DFT results

Formula & Functional & Interfacial work of separation [J/m²] & Shortest interfacial contact distance [Å] & Interface dipole [eV] \\
\hline
cubic Rb$_2$O (110)/monoclinic Ga$_2$Se$_3$ (010) & r2SCAN+rVV10 & 1.18 & 1.75 & -1.70 \\